Within r2SCAN, polar orthorhombic (Pca21) ZrO2 with N on 1.56% of the anion sites and H on 1.56% of the anion sites (stress-free, Zr32O62NH cell, single domain, axis 1 the long one and 3 along the polarization as counted from fluorite) (remark: not checked against measurements) is found to have an elastic constant C11 of 359 GPa, an elastic constant C22 of 386 GPa, an elastic constant C33 of 384 GPa, an elastic constant C23 of 128 GPa, an elastic constant C13 of 106 GPa and an elastic constant C12 of 137 GPa. Within r2SCAN+rVV10//rev-vdW-DF2, COOH adsorbed on Ir(111) precovered with 1.2 (EtCp) per nm² (1.61 nm² cell) (remark: the same calculation in rev-vdW-DF2 missed its lab check on clean surfaces; the clean surface's cell may differ in width) is found to have a change in adsorption energy from the clean surface (positive if weaker) of -0.10 eV. An In atom (with a share of the trapped electrons; neighbours O at 2.17, 2.31, 2.37 and 2.47 Å; nearest metal Zn at 3.21 Å; 1.79 Å from the defect) at an O vacancy with one H 2.6 Å away (charge -1; as H on metal; the missing O was bonded to 3 In and 1 Zn; the metals nearest to the vacant site are In at 1.8 Å, Zn at 2.3 Å, In at 2.3 Å, In at 2.6 Å and Zn at 2.8 Å) in amorphous In-Ga-Zn oxide (In:Ga:Zn = 2:1:3) was studied in r2SCAN (remark: a learned potential made the glass; it may ionize in a larger cell; metals trap two of the electrons, and in HSE06 such forms are almost never as stable as charge +1), where its gain of s electrons in the atom's sphere (relative to the same atom without the defect) equals 0.21. one iridium atom adsorbed on a 1T-phase HfS₂ monolayer was studied in r2SCAN+rVV10 in VASP (remark: this method missed its lab check on barriers; a lower route may have been missed), where its hopping diffusion barrier in the easiest direction equals 0.457 eV. Within HISS + one-dimensional multiphonon theory with HSE06 coupling, interstitial N next to interstitial O in diamond cubic Si (space group Fd-3m) (net spin 0 μB at charge +1 and 1 μB at charge 0) (remark: one charge is never the lowest (negative U); one vibration describes it poorly; from an extrapolated curve; other routes probably dominate; such values missed their lab check badly, and real capture can be far faster) is found to have a direct multiphonon capture cross-section at 300 K (electron capture at charge +1) of 1.8e-16 cm². Within PBEsol ΔSCF on r2SCAN+rVV10 geometries, a C atom (bonded to 3 H and O; one of 3 alike) of intact adsorbed SiPh(OMe)3 on clean Cu(111) (coverage = 0.67/nm2) (remark: its lab check passed, but had no case like this) is found to have a core-level C 1s binding energy (from the Fermi level, calibrated to one measured line) of 286.46 eV. A surface O atom (bonded to 4 Mg, and to Hf of the adsorbate; 0.4 Å above the adsorbate-free surface's top heavy atom) beside intact adsorbed Hf(NEtMe)4 on clean (100)-oriented MgO surface (coverage = 0.71/nm2) was studied in r2SCAN ΔSCF on r2SCAN+rVV10 geometries (remark: its lab check passed, but had no case like this), where its core-level O 1s binding energy (from the vacuum level of the adsorbate-free surface, calibrated to one measured line) equals 534.07 eV, its core-level O 1s binding-energy shift (relative to the substrate's own line) equals 0.20 eV, its initial-state part of the O 1s shift (relative to the substrate's own line) equals 0.81 eV and its final-state (screening) part of the O 1s shift (relative to the substrate's own line) equals -0.61 eV. Within r2SCAN, an O atom (of a hydroxyl; neighbours Zn at 2.03 Å (which has 4 O), In at 2.28 Å (5 O), In at 2.28 Å (5 O); H at 0.986 Å; 0.99 Å from the defect) at an O vacancy holding two H (charge 0; as one H on metal and a hydroxyl; the missing O was bonded to 2 In and 1 Ga; nearest metals Ga at 1.9 Å, In at 2.3 Å, In at 2.5 Å, Zn at 3.2 Å and Zn at 3.8 Å) in amorphous InGaZnO_x (In/Ga/Zn molar ratio 5/1/6) (remark: such values missed their lab check; a learned potential made the glass; it may ionize in a larger cell) is found to have a quadrupole coupling C_Q of ¹⁷O of -5.06 MHz and a field-gradient asymmetry η of 0.15. Antisite mixing between the sublattices of CoSi₂ (space group Fm-3m, no. 225) (LRO parameter S = 0.50 (S = 1 ordered, S = 0 random), ferromagnetic starting moments, static lattice, direction-averaged, two-current model with spin channels in parallel) was studied in r2SCAN + Kubo-Greenwood on PBEsol geometries (remark: not checked against measurements; spin mixing could raise it; the lattice partly rebuilt itself on relaxing; a cell changed shape, which a film might not allow; not fully relaxed; this functional tends to overestimate metals' moments), where its residual resistivity equals 213 μΩ cm. Within r2SCAN, a Ru substitutional on Si (Ru_Si) in zinc-blende SiC (overall spin moment 1 μB when the defect charge is +1, 0 μB when it is 0) is found to have a mass-weighted displacement ΔQ between the charge states (+1/0) of 0.45 amu^½ Å and a largest displacement of an atom between the charge states (+1/0) of 0.03 Å. An Al atom (bonded to 1 H at 1.76 Å and 4 N at 1.93 to 2.00 Å; bonded to the added H; 1.6 Å into the Al0.25Ga0.75N from the interface at the Ga face (0001) of GaN) at interstitial H (charge -1; 2.3 Å into the Al0.25Ga0.75N from the interface at the Ga face (0001) of GaN) in a stack of Al₀.₂₅Ga₀.₇₅N coherently grown on (0001)-oriented GaN was studied in HSE06 (remark: one small model of the interface; the alloy is an ordered stand-in), where its intrinsic-atomic-orbital (IAO) charge of Al (ground state) equals 1.03 e. an interstitial Nb atom in amorphous hydrogenated silicon carbonitride, a-SiCN:H, containing 39 at.% H (charge state q = 0, lowest-energy site per supercell, averaged over supercells) was studied in r2SCAN (remark: not checked against measurements; the glass is a bond-switching model), where its solution energy (against bulk Nb) equals 2.00 eV and its solution energy (against a free Nb atom) equals -4.42 eV. the reaction Hf(CH3)2Cp2(g) + 1/3 Si3H8(g) → HfSi(s) + 2 CpH(g) + 1/2 C2H4(g) + 1/3 H2(g) + CH4(g) was studied in rev-vdW-DF2 (remark: this method missed its lab check, putting depositions too far uphill), where its electronic reaction energy equals 0.35 eV, its reaction free energy with each gas at 1 bar (200 °C) equals -1.17 eV, its reaction free energy with each gas at 1 bar (300 °C) equals -1.49 eV and its reaction free energy with each gas at 1 bar (400 °C) equals -1.80 eV. Within PBE0-D3(BJ)//ωB97X-D3(BJ), the product-side complex on the gas-phase ligand-exchange pathway from WO₂Cl₂ + GeH₄ to WH(O)₂Cl + GeH₃Cl (spin multiplicity 1) (remark: not checked against measurements) is found to have an enthalpy at 298 K relative to the separated reactants of 41.2 kJ/mol. An O atom (bonded to 2 Ga and 1 Zn; 3.09 Å from the defect) at interstitial H (charge -1; as H on metal; nearest metals Ga at 1.6 Å, Ga at 2.7 Å, Ga at 3.2 Å, Ga at 3.2 Å and Zn at 3.4 Å) in amorphous Ga-Zn oxide (Ga:Zn = 5:1) was studied in LAK on r2SCAN geometries (remark: such values missed their lab check; a learned potential made the glass; usually not the lowest form at this charge; includes a lasting rearrangement of the glass), where its quadrupole coupling C_Q of ¹⁷O equals 5.73 MHz. Within r2SCAN with half a core hole, an O atom (neighbours In at 2.09 Å (which has 5 O), In at 2.12 Å (5 O), In at 2.15 Å (4 O); 2.46 Å from the defect) at an O vacancy (charge 0; the missing O was bonded to 3 In; nearest metals In at 1.7 Å, In at 1.9 Å, In at 2.0 Å, Zn at 3.1 Å and Zn at 3.4 Å) in amorphous InGaZnO4 of low density (4.75 g/cm³) (remark: such values missed their lab check; a learned potential made the glass) is found to have a shift of the onset of the O K-edge absorption (relative to the same atom without the defect) of -0.38 eV and a shift of the centroid of the O K-edge absorption (relative to the same atom without the defect) of -0.20 eV.